* cubic MnO$_{6}$Sr$_{2}$Zr (space group No. 225), (311) face, top layer 2 O (out of SrO$_{3}$), then Zr, from the bulk band edges: r2SCAN+U ionization potential 6.4 eV
* PbFe2(AsO4)2(OH)2 (space group C2/m), (20-1) surface, ending in O over O, As, H and O: r2SCAN+U position of filled surface states above the valence band edge 0.12 eV, mean in-plane tensile surface stress 0.3 N/m
* MnNbS5 (space group P21/m), (201) surface, ending in half a plane of S over 2 S, half a plane of S and S: r2SCAN+rVV10 surface energy γ 0.3 J/m²
* FeSi4As4 (space group P1), Sn on As's site, site 1a at 0.33 0.23 0.77, in the growth that favours it most: r2SCAN with HSE06 band edges formation energy for E$_{F}$ in the middle of the band gap 1.53 eV
* orthorhombic C$_{2}$SiTi$_{4}$ (space group No. 63): r²SCAN atomic volume 13 A^3/atom
* OZn, substitutional N on the O site neighboring substitutional Ga on the Zn site: HSE net spin moment at charge +1 1 μ_B, net spin moment at charge 0 0 μ_B
* orthorhombic CGaZr$_{3}$ (space group No. 63), (011) face, top layer Zr, then Zr and Zr: r²SCAN vertical relaxation of surface zirconium (negative towards the centre of the slab) -0.20 angstrom
* monoclinic Rb$_{2}$ScTbTe$_{4}$ (space group No. 10), Tb vacancy: r2SCAN+rVV10 with HSE06 band edges (remark: further charges may be stable) non-4f unpaired-electron count for net charge +1 0.00, non-4f unpaired-electron count for net charge -2 1, non-4f unpaired-electron count for net charge -3 0.00